Ge4TeSe3 (space group Pm-3m) was studied in rev-vdW-DF2 (remark: doubtful: the cell and its end members may not have kept one structure), where its GeTe–GeSe mixing energy (Fm-3m endmembers as reference) equals 25.67 meV per atom.